DFT results

We ran DFT-r2SCAN on orthorhombic Cu<sub>2</sub>YSi in Pmmn and found that its calculated band gap E<sub>g</sub> is 0.00 eV.